First-principles data

According to r²SCAN with spin–orbit coupling, hole carriers in BaNiN3 (C2/m) (remark: The undoped crystal's own electrons and holes change the coefficient by 10 μV/K or more up to 10¹⁹ per cm³ at 600 K and up to 10²⁰ at 900 K, and the second set's often at heavier doping and lower temperature too. Those values, of which some even have their sign reversed, hang on the gap, and on giving electrons and holes the same relaxation time. r2SCAN usually makes a gap too narrow. HSE06 gives these bands a gap of 1.66 eV; The holes are so heavy that they may hop rather than move in bands, which the calculation assumes) has a Seebeck coefficient at 300 K (doping 1e+18 per cm³) of 787 μV/K, a Seebeck coefficient at 300 K (doping 1e+19 per cm³) of 588 μV/K, a Seebeck coefficient at 300 K (doping 1e+20 per cm³) of 389 μV/K and a Seebeck coefficient at 300 K (doping 1e+21 per cm³) of 186 μV/K.

According to r²SCAN with spin–orbit coupling, electrons in Na3BS3 (C2/c) has a Seebeck coefficient at 300 K (doping 1e+18 per cm³) of -642 μV/K, a Seebeck coefficient at 300 K (doping 1e+19 per cm³) of -444 μV/K, a Seebeck coefficient at 300 K (doping 1e+20 per cm³) of -255 μV/K and a Seebeck coefficient at 300 K (doping 1e+21 per cm³) of -105 μV/K.

According to r²SCAN with spin–orbit coupling, hole carriers in Ba8SrB6N12 (Pm-3m) has a Seebeck coefficient at 300 K (doping 1e+18 per cm³) of 623 μV/K, a Seebeck coefficient at 300 K (doping 1e+19 per cm³) of 426 μV/K, a Seebeck coefficient at 300 K (doping 1e+20 per cm³) of 242 μV/K and a Seebeck coefficient at 300 K (doping 1e+21 per cm³) of 107 μV/K.

At the r²SCAN with spin–orbit coupling level, electrons in L-SbOF (Pnma) shows a Seebeck coefficient at 300 K (doping 1e+18 per cm³) of -544 μV/K, a Seebeck coefficient at 300 K (doping 1e+19 per cm³) of -347 μV/K, a Seebeck coefficient at 300 K (doping 1e+20 per cm³) of -164 μV/K and a Seebeck coefficient at 300 K (doping 1e+21 per cm³) of -50 μV/K.

According to HSE06 with spin–orbit coupling, electrons in CuPtGaO4 (Imma) has a Seebeck coefficient at 300 K (doping 1e+18 per cm³) of -424 μV/K, a Seebeck coefficient at 300 K (doping 1e+19 per cm³) of -232 μV/K, a Seebeck coefficient at 300 K (doping 1e+20 per cm³) of -81 μV/K and a Seebeck coefficient at 300 K (doping 1e+21 per cm³) of -60 μV/K.

According to HSE06 with spin–orbit coupling, hole carriers in Ba2SiTe4 (P21/m) has a Seebeck coefficient at 300 K (doping 1e+18 per cm³) of 432 μV/K, a Seebeck coefficient at 300 K (doping 1e+19 per cm³) of 242 μV/K, a Seebeck coefficient at 300 K (doping 1e+20 per cm³) of 98 μV/K and a Seebeck coefficient at 300 K (doping 1e+21 per cm³) of 20 μV/K.

At the r²SCAN with spin–orbit coupling level, hole carriers in Li2CuAs (P63/mmc) (remark: The undoped crystal's own electrons and holes change the coefficient by 10 μV/K or more up to 10²¹ per cm³ at 300 K, up to 10²¹ at 600 K and up to 10²¹ at 900 K, and the second set's often at heavier doping and lower temperature too. Those values hang on the overlap, and on giving electrons and holes the same relaxation time. r2SCAN can close a real gap. HSE06 gives these bands no gap) shows a Seebeck coefficient at 300 K (doping 1e+18 per cm³) of 23 μV/K, a Seebeck coefficient at 300 K (doping 1e+19 per cm³) of 23 μV/K, a Seebeck coefficient at 300 K (doping 1e+20 per cm³) of 22 μV/K and a Seebeck coefficient at 300 K (doping 1e+21 per cm³) of 13 μV/K.

According to HSE06 with spin–orbit coupling, hole carriers in La3YO6 (R-3) (remark: The holes are so heavy that they may hop rather than move in bands, which the calculation assumes) has a Seebeck coefficient at 300 K (doping 1e+18 per cm³) of 793 μV/K, a Seebeck coefficient at 300 K (doping 1e+19 per cm³) of 594 μV/K, a Seebeck coefficient at 300 K (doping 1e+20 per cm³) of 396 μV/K and a Seebeck coefficient at 300 K (doping 1e+21 per cm³) of 195 μV/K.

At the r²SCAN with spin–orbit coupling level, hole carriers in Ba3(BO3)(PO4) (P63mc) shows a Seebeck coefficient at 300 K (doping 1e+18 per cm³) of 629 μV/K, a Seebeck coefficient at 300 K (doping 1e+19 per cm³) of 431 μV/K, a Seebeck coefficient at 300 K (doping 1e+20 per cm³) of 233 μV/K and a Seebeck coefficient at 300 K (doping 1e+21 per cm³) of 57 μV/K.

At the HSE06 with spin–orbit coupling level, hole carriers in In2SnTe (I-42d) shows a Seebeck coefficient at 300 K (doping 1e+18 per cm³) of 423 μV/K, a Seebeck coefficient at 300 K (doping 1e+19 per cm³) of 244 μV/K, a Seebeck coefficient at 300 K (doping 1e+20 per cm³) of 93 μV/K and a Seebeck coefficient at 300 K (doping 1e+21 per cm³) of 34 μV/K.

According to r²SCAN with spin–orbit coupling, holes in Sr3P6O6N8 (P-3) has a Seebeck coefficient at 300 K (doping 1e+18 per cm³) of 612 μV/K, a Seebeck coefficient at 300 K (doping 1e+19 per cm³) of 413 μV/K, a Seebeck coefficient at 300 K (doping 1e+20 per cm³) of 216 μV/K and a Seebeck coefficient at 300 K (doping 1e+21 per cm³) of 46 μV/K.

At the r²SCAN with spin–orbit coupling level, hole carriers in Na3CaMg3AlF14 (R-3m) (remark: The holes are so heavy that they may hop rather than move in bands, which the calculation assumes) shows a Seebeck coefficient at 300 K (doping 1e+18 per cm³) of 801 μV/K, a Seebeck coefficient at 300 K (doping 1e+19 per cm³) of 602 μV/K, a Seebeck coefficient at 300 K (doping 1e+20 per cm³) of 404 μV/K and a Seebeck coefficient at 300 K (doping 1e+21 per cm³) of 206 μV/K.

At the HSE06 with spin–orbit coupling level, conduction-band electrons in iridium diphosphide (P21/c) shows a Seebeck coefficient at 300 K (doping 1e+18 per cm³) of -482 μV/K, a Seebeck coefficient at 300 K (doping 1e+19 per cm³) of -287 μV/K, a Seebeck coefficient at 300 K (doping 1e+20 per cm³) of -117 μV/K and a Seebeck coefficient at 300 K (doping 1e+21 per cm³) of -33 μV/K.

At the HSE06 with spin–orbit coupling level, electrons in BaB2Se6 (Cmce) shows a Seebeck coefficient at 300 K (doping 1e+18 per cm³) of -613 μV/K, a Seebeck coefficient at 300 K (doping 1e+19 per cm³) of -415 μV/K, a Seebeck coefficient at 300 K (doping 1e+20 per cm³) of -223 μV/K and a Seebeck coefficient at 300 K (doping 1e+21 per cm³) of -68 μV/K.

At the HSE06 with spin–orbit coupling level, conduction-band electrons in As2Se2S (C2/m) shows a Seebeck coefficient at 300 K (doping 1e+18 per cm³) of -349 μV/K, a Seebeck coefficient at 300 K (doping 1e+19 per cm³) of -176 μV/K, a Seebeck coefficient at 300 K (doping 1e+20 per cm³) of -73 μV/K and a Seebeck coefficient at 300 K (doping 1e+21 per cm³) of -26 μV/K.

According to r²SCAN with spin–orbit coupling, holes in NaBH4 (P42/nmc) has a Seebeck coefficient at 300 K (doping 1e+18 per cm³) of 669 μV/K, a Seebeck coefficient at 300 K (doping 1e+19 per cm³) of 471 μV/K, a Seebeck coefficient at 300 K (doping 1e+20 per cm³) of 277 μV/K and a Seebeck coefficient at 300 K (doping 1e+21 per cm³) of 119 μV/K.